organosilicate glass (SiCOH) with CH2 as a quarter of its bridges (modelled as Si32C16O48H32), one CH4 molecule, at one cell's lowest site, centred 2.81 Å from the nearest atom of the undisturbed glass, closest contact H to H 2.49 Å, at rest; r2SCAN+rVV10 (remark: the glass is a bond-switching model); maximum guest harmonic frequency in the frozen-host approximation: 3120 cm⁻¹; 2nd largest harmonic wavenumber of the guest species with the host immobilized: 3110 cm⁻¹; 3rd highest guest harmonic frequency in the frozen-host approximation: 3110 cm⁻¹; 4th highest harmonic normal-mode frequency of the gas species with the glass network fixed: 2990 cm⁻¹; 5th highest harmonic normal-mode frequency of the gas species with the glass network fixed: 1550 cm⁻¹; 6th highest harmonic normal-mode frequency of the gas species with the glass network fixed: 1550 cm⁻¹
GaN, magnesium substitutional on gallium (Mg(Ga)), -1 charge state, 1 × 10²⁰ defects per cm³, excluding scattering by free carriers, isotropic average; HSE06 (partly with r2SCAN force constants) + T-matrix and Boltzmann transport (remark: the same calculation in r2SCAN missed its lab check on dopants that give free carriers; the defect's scattering is probably a little low); κL (300 K, boundary MFP 20 nm): 18.5 W/(m K); κL (300 K, boundary MFP 100 nm): 45.1 W/(m K); κL (300 K, boundary MFP 1000 nm): 95.3 W/(m K)
amorphous indium gallium zinc oxide with an atomic ratio of In:Ga:Zn = 3:1:1, Zn atom (neighbours O at 1.94, 2.01 and 2.05 Å; H at 1.64 Å; nearest metal In at 3.10 Å; 1.64 Å from the defect) at an O vacancy holding one H (charge -1; as H on metal; the missing O was bonded to 2 In and 2 Zn; nearest metals Ga at 1.6 Å, In at 1.6 Å, Zn at 2.1 Å, Ga at 3.2 Å and Zn at 3.4 Å); HSE06 on r2SCAN geometries (remark: such values missed their lab check; a learned potential made the glass; it may ionize in a larger cell; metals trap two of the electrons, and in HSE06 such forms are almost never as stable as charge +1; the sign means little, as η is near 1); ⁶⁷Zn quadrupole coupling constant (C_Q): 19.1 MHz; EFG asymmetry parameter η: 0.98
gas-phase dissociative attachment (e + InH2(PH3) → PH3 + InH2⁻); B2GP-PLYP-D3(BJ)//ωB97X-D3(BJ) (remark: not checked against measurements); thermochemical threshold at 0 K: -0.94 eV
Ru (P6_3/mmc, no. 194), interstitial oxygen atom (O(i)), ground-state configuration, O adjacent to 4 Ru, O2 gas as the O reservoir; r2SCAN (remark: this method missed its lab check on heats of solution); solution energy without ZPE correction: 1.15 eV; dissolution energy including zero-point vibrational energy: 1.23 eV
Ir(CH2CHCH2)3(ads) → Ir(CH2CHCH2)2(ads) + CH2CHCH2(ads) on Ir(111); harmonic transition-state theory on optB88-vdW//rev-vdW-DF2 (remark: the same calculation in rev-vdW-DF2 missed its lab check on barriers; only an estimate, as no saddle converged); log10 kf(200 °C) in s⁻¹: 10.4; log10 kf(300 °C) in s⁻¹: 10.8; log10 kf(400 °C) in s⁻¹: 11.0; common logarithm of the rate constant of the back reaction in s⁻¹ per site, at 300 °C and unit coverages: -15.5; log10 of the reactive sticking probability at 300 °C: 0.0
bare Au(111), ordered monolayer of the thiol C12H10S (R-SH → RS* + ½ H2, R = biphenyl-4-yl), 4.58 molecules per nm², 2 per cell; BEEF-vdW on rev-vdW-DF2 geometries (remark: not checked against measurements; without the metal adatoms that real thiolates bind; without the herringbone reconstruction); energy of reaction per attached molecule starting from the unfunctionalised substrate and the gas (negative if downhill): -0.29 eV
Zn interstitial in a-In2O3, EF = (E_VBM + E_CBM)/2; r2SCAN (remark: not checked against measurements; a learned potential made the glass); most stable charge state: 2 e
ZnSe, tin substitutional on zinc (Sn(Zn)), in the q = +2 charge state; PBEsol; radial distance R of the 4 nearest Se atoms from Sn: 2.57 Å; stretching force constant between tin and each of its 4 nearest selenium atoms: 6.7 eV/Å²
gaseous Ru(allyl)Br, name: (allyl)bromoruthenium; binary-encounter-Bethe (BEB) theory on Hartree-Fock orbitals with an ωB97M-V threshold (remark: not checked against measurements; Hartree-Fock's electronic state may differ from DFT's); peak value of the total electron ionisation cross-section Q_ion: 16.2 Å²; electron energy at the peak of the ionisation cross section: 72 eV
clean Pt(111) surface, dicarbonyl(cyclopentadienyl)(ethyl)ruthenium adsorbed, 1.07 nm² surface unit cell; rev-vdW-DF2//r2SCAN+rVV10 (remark: this method missed its lab check on desorption; its electronic state is in doubt); molecular E_ads, negative for exothermic adsorption: -2.14 eV
wurtzite Zn0.67Mg0.33O doped with Zr (4.17% of cation sites), charge-compensated by cation vacancies (4.17% of cation sites), cell and ions relaxed to zero stress, single Zn28Mg16Zr2O48 SQS cell; LDA (remark: not checked against measurements); kt2 (electromechanical coupling): 18.3 %